Calculated properties

Q: What does a mean-field microkinetic model on r2SCAN+rVV10//rev-vdW-DF2 (worse than guessing on published processes) give for thermal atomic layer deposition of Ru on Ru(0001) from Ru(CH₂CHCHCH₂)(CO)₃ and H₂O, with Ru(CH₂CHCHCH₂)(CO)₃ dosed first (doses: 10 Pa for 2 s then 100 Pa for 10 s, with 5 s purges) (remark: this model missed its lab check; the precursor already loosens a ligand as it lands; the model has no sink for the precursor's carbon, so any that stays limits growth; self-limited growth, with solid C favoured)?
A: The net Ru gain per ALD cycle at a substrate temperature of 300 °C is 0.37 atoms/nm².